Compound  System  Method  Remark  log10 of the rate constant (s⁻¹) for reaction from the adsorbed state at 300 °C  log10 of the rate constant (s⁻¹) for reaction from the adsorbed state at 400 °C
OH-covered a-SiO2 with 4.1 OH sites per nm²  reaction (O)2Ta(NMe2)3* + H2O → (O)2Ta(NMe2)2(OH)* + HNMe2 (co-reactant's ligand exchange; following O-H* + Ta(NMe2)5 → O-Ta(NMe2)4* + HNMe2 and then O-H* + O-Ta(NMe2)4* → (O)2Ta(NMe2)3* + HNMe2; the grafted Ta is bonded to two O of the surface), slab area 1.45 nm² per cell  transition-state theory on rev-vdW-DF2//r2SCAN+rVV10  r2SCAN+rVV10 missed its lab check on barriers; a higher saddle may lie on the way; one patch of a glass that a learned potential made  8.0  8.6